Simulation summary

Formula  Space group  Functional  Result
SiSTe  P2/m, No. 10  rVV10  volume 23.7 Å³/atom
C20H8N2S4  P21/c, No. 14  HSE06+D3  calculated band gap 2.67 eV